## (0001)-oriented In<sub>2</sub>Cu<sub>3</sub> surface (space group No. 164), 10.8 Å thin film
DFT-PBEsol results
calculated energy band gap: 0.00 eV

## Li<sub>2</sub>Si<sub>3</sub>GeAs<sub>6</sub> (space group No. 1)
DFT-r2SCAN results
mean Si–neighbor distance (4 nearest neighbors): 2.373 Å